[RPBE] Cu2ScGaO4 in P-3m1: elastic modulus C33 = 357.8 GPa, elastic modulus C44 = 20.64 GPa, Voigt-Reuss-Hill Poisson ratio ν_VRH = 0.341, polycrystalline longitudinal sound velocity = 6.073 km/s, vt (polycrystal) = 2.983 km/s, elastic-constant Debye temperature TD = 427.4 K